DFT results

formula & space group & functional & wavenumber of the lowest-lying optical phonon at the Brillouin zone centre (negative if imaginary) [cm^-1] \\
\hline
InPS2Se2 & P1 & rev-vdW-DF2 & 63.86 \\